First-principles data

HSE06 at r2SCAN's lattice gives the hydrogen–carbon complex (H$_{i}$–C$_{O}$) in o-HfO$_{2}$ (No. 29) (charge +3, at a 3-fold site of O, C1 symmetry) a hydrogen–carbon bond distance in the defect center of 1.093 Å.